First-principles data

[r2SCAN+rVV10] 2×2 In adatom structure of clean InN(0001), reaction C3H8(g) → CH(CH3)2* + H* (dissociative adsorption; CH(CH3)2 goes to the In adatom and H to the In rest atom) at an adatom and the nearest rest atom (bare In and bare In), slab model with a 1.30 nm² lateral cell: formed C-In bond length in the final state (FS) = 2.20 Å, formed H-In bond length in the final state (FS) = 1.86 Å